Simulation summary

## Ag2RbPS4 (I-42m), on the lattice of Na2RbPS4
SOGGA results
remark: without LO-TO splitting
top zone-centre optical mode: 480 cm-1

## hcp Fe, -1.5% biaxial strain parallel to (11-20)
hybrid DFT (HSE06) results
remark: without LO-TO splitting
top zone-centre optical mode: 371 cm-1